Formula; Space group; Method; Unscreened plasma energy of free electrons [eV]; Least unscreened plasma energy over polarisations [eV]; Lowest plasmon [eV]; Plasmonic quality −ε1/ε2 at 633 nm; Sunlight absorbed by an opaque piece [%]; Daylight through a 10 nm film [%]
Ag6Mg5Ni; Immm, #71; r2SCAN; 6.42; 6.07; 8.31; 1.5; 21; 30